Calculated properties

formula & theory & electron barrier [eV] \\
\hline
Ir(111)/SrO(001) (rock salt type) stack & r²SCAN+rVV10 with HSE06 band edges & 2.94 \\